crystal, system, functional, remark, stable charge across the gap of 4H-SiC [e]
a Si dangling bond (backed by three O) with P in place of the Si near the interface of SiO2 on the polar faces of 4H-SiC, "4.6 Å into the amorphous SiO2 from interface 1, the Si face, (0001), of 4H-SiC against SiO2", r2SCAN, one site in one model; shallow levels aren't counted, 0.00